Calculated properties

When orthorhombic ThZr2N4 (space group Cmcm) is calculated with the study of doping limits (r²SCAN, against HSE06's band edges), the n-type doping limit below the conduction band minimum is -1.51 eV.
When the (0001) surface of Ni5Sb4O15 (space group P-3) (slab: large) is calculated with the study of adsorption in HSE06 (starting from r²SCAN's structures), the OH adsorption energy (HSE06) is 1.44 eV.
When monoclinic Tl2ZnB2O5 (space group C2) is calculated with r2SCAN, the net magnetic moment μ is 0.00 μB/atom.
We ran r²SCAN+rVV10 on tetragonal Tl2ZnSiS4 (space group I-4) and found that its computed Eg is 2.35 eV.
When In18RuMoReO36 (space group P3) is calculated with r2SCAN, the computed Eg is 1.56 eV.
We ran r2SCAN on hexagonal LaAl3C3 (space group P63mc) and found that its volumetric mass density is 4.49 g cm⁻³, its energy above the convex hull of competing phases is 44 meV atom⁻¹ and its atomization energy per atom is 5.63 eV per atom.
We ran r2SCAN on monoclinic TlTa12S8 (space group C2) and found that its net magnetic moment μ is 0.00 μB/atom.
We ran r²SCAN+U on monoclinic Ge2MoO6 (space group C2/c) and found that its net magnetic moment μ is 0.22 μB/atom.
When the hexagonal ordered Sc1.5Al0.5N (0001) surface (space group P63/mmc) is calculated with r2SCAN, the specific surface energy is 1.84 J/m².
When orthorhombic NaAlHfO4 (space group Pnma) is calculated with HSE06, the computed direct band gap is 5.57 eV, the computed band-gap energy (incl. SOC) is 5.57 eV, the volumetric mass density is 5.84 g cm⁻³ and the energy above the convex hull of competing phases is 110 meV atom⁻¹.
We ran r2SCAN on the alpha-Al4SiC4 (0001) surface and found that its specific surface energy is 1.14 J/m².
We ran r²SCAN+rVV10 on the tetragonal B5AsP4 (312) surface (space group I-4) and found that its specific surface energy is 2.20 J/m².
We ran PBEsol on Ti29S30 (space group Cm) and found that its formation energy is -1.62 eV per atom.
We ran r2SCAN on SnNb6O16 (space group C2/c) and found that its mean surface energy of the equilibrium morphology is 0.65 J/m², its Wulff area ratio A_{hkl}/A_total for the dominant form is 43 %, its flatness of the Wulff construction is 1.7, its equilibrium crystal shape (ECS) elongation is 1, its equilibrium morphology sphericity is 0.85 and its E_f of a 5 nm nanoparticle is -2.699 eV per atom.
We ran derived from HSE06, and from the study of doping limits (r²SCAN, against HSE06's band edges) on triclinic ordered Ge0.3125Si0.6875 (space group P1) and found that its Fermi energy range ΔEF between the two doping limits is 3.49 eV.
We ran r2SCAN on tetragonal CoSi2 (space group P4/mmm) (remark: the magnetic order is undecided) and found that its largest local moment is 0.56 μ_B, its net magnetization is 0.00 T, its spin polarization ratio at the Fermi energy (absolute value) is 0.00 % and its energy change from FM to the most stable non-FM ordering is -0.4 meV per magnetic atom.
We ran r2SCAN on TiCoGa5 (space group P4/mmm) and found that its net magnetic moment μ is 0.00 μB/atom.
We ran r2SCAN on monoclinic Li3SbO4 (space group P2/c) and found that its volumetric mass density is 4.55 g cm⁻³, its energy above the convex hull of competing phases is -42 meV atom⁻¹ and its atomization energy per atom is 4.35 eV per atom.
We ran r2SCAN on cubic Ru2HfGa (space group Fm-3m) and found that its mean surface energy of the equilibrium morphology is 2.20 J/m², its flatness of the Wulff construction is 1, its equilibrium crystal shape (ECS) elongation is 1, its equilibrium morphology sphericity is 0.96 and its E_f of a 5 nm nanoparticle is -0.381 eV per atom.
When trigonal SrTa26C27 (space group P-3m1) is calculated with r2SCAN, the formation energy is -0.61 eV per atom.
When GeOsSe (space group P21/c) is calculated with r²SCAN+rVV10, the formation energy is -0.16 eV per atom.
When tetragonal NaHfIr4AlSi2 (space group P4/mmm) is calculated with r2SCAN, the net magnetic moment μ is 0.00 μB/atom.
We ran r2SCAN on monoclinic LiBiW2O8 (space group P2/c) and found that its modulus of rigidity is 36 GPa and its elastic modulus (E) is 95 GPa.
When rhombohedral Sc5Hf3N8 (space group R-3m) is calculated with r2SCAN, the volumetric mass density is 7.92 g cm⁻³, the energy above the convex hull of competing phases is -7 meV atom⁻¹, the atomization energy per atom is 7.00 eV per atom and the DOS at EF is 0.20 per eV per atom.